Calculated properties

aluminum-doped 4H-SiC with a doping concentration of 10^20.5 cm⁻³, grown at 2200 °C, an anion share of 0.9 and a hydrogen pressure of 10^−1 bar
functional: HSE06 defect energies in mass action
remark: hydrogen from H2 or its compound with the anion, whichever gives it the lower chemical potential
log10 of the hole concentration in cm⁻³: 19.74
supersaturation Δμ: 0.219 eV

niobium-doped WS<sub>2</sub> with a dopant concentration of 10^20.27 cm⁻³, grown at 900 °C and anion share 0.4
functional: HSE06 defect energies with mass action
log10 of the hole concentration in cm⁻³: 19.54
log10 dopant solubility [cm^-3]: 20.32
supersaturation Δμ: -0.0786 eV

SnSe, doped with 10^18.64 cm⁻³ Na, grown at 283 °C with anion share 1
functional: HSE (33% exact exchange) defect energies in mass action
log10 of the hole concentration in cm⁻³: 18.64
log10 of the compensating charge concentration in cm⁻³: 12.79
supersaturation Δμ: -0.00480 eV

zinc-doped GaSb with a dopant concentration of 10^20.05 cm⁻³, annealed at 400 °C after growth at 700 °C, an anion share of 0 and a hydrogen partial pressure of 10^−1 bar
functional: VASP (PBEsol with hybrid band edges)
log10 of the hole concentration in cm⁻³: 20.05
acceptor level E<sub>A</sub>: 0.0107 eV
log10 of the compensating charge concentration in cm⁻³: 17.58
log10 dopant solubility [cm^-3]: 20.13
supersaturation Δμ: -0.0430 eV